DFT results

With HSE06 hybrid DFT, we obtain for the (110) surface of Pb3SnSe3Te [P4mm] (12.6 Å film) a theoretical energy band gap of 0.80 eV.
Calculations on an IrV₁₁(001) slab [Immm] (6.2 Å thin film) with HSE06 hybrid DFT yield a theoretical energy band gap of 0.00 eV.
Calculations on TlKI₂ [R3̄m] with r2SCAN meta-GGA yield a heat of formation of -1.35 eV/atom.
With DFT (PBEsol), we obtain for Sn on the Bi site in BiNiF₅ [C2/c] (sublattice concentration 1/4) (remark: not the ground state) a cell spin magnetic moment of 7 μB and a maximum spin magnetic moment on a single atom of 1.615 μB.
With r2SCAN meta-GGA, we obtain for MoAl [Fd-3m] (remark: doubtful: the average over energy may be far from the value at the Fermi level itself, and can even change the other way) a density of states N(E) averaged over approximately EF ± 0.4 eV of 0.326 states/eV per atom.
With DFT (PBEsol), we obtain for Zn₂RhY₃ [P4/mmm] a density of states N(E) averaged over approximately EF ± 0.4 eV of 0.708 states/eV per atom.
Calculations on Au substituting for Cu in Ag3CuF8 [R-3m] (1 in 4) with r2SCAN meta-GGA yield a cell parameter a of 7.470 Å, a unit-cell parameter c of 9.639 Å, an average distance from the impurity site to the 6 nearest atoms of 2.068 Å and a change in cell volume per atom of 2.357 %.
With r2SCAN meta-GGA, we obtain for Li on the Ag site in CdAg [Pm3̄m] (25% Li substitution) a cell parameter a of 3.337 Å, an average distance from the impurity site to the 8 nearest atoms of 2.890 Å and a change in cell volume per atom of -1.331 %.
Calculations on La on the Mo site in A15 SnMo₃ [Pm3̄n] (16.7% La substitution) with SOGGA11 yield a density of states N(E) averaged over approximately EF ± 0.4 eV of 0.788 states/eV per atom.
Calculations on indium mononitride (InN) with r2SCAN+SOC yield a theoretical energy gap between occupied and unoccupied states of 0.067 eV.
With r2SCAN meta-GGA, we obtain for neutral antisite Pd on the Ca sublattice in Ni₃PdCa₂As₄ [P4̄m2] (30-atom simulation cell) a mean radial shift ⟨Δr⟩ of the defect's first neighbours (negative if inward) of -0.014 Å and a greatest distance moved by any host atom of 0.055 Å.
With r2SCAN meta-GGA, we obtain for SnAuPd₅Cu [Amm2] an avg. distance from Pd to its 12 NNs of 2.801 Å.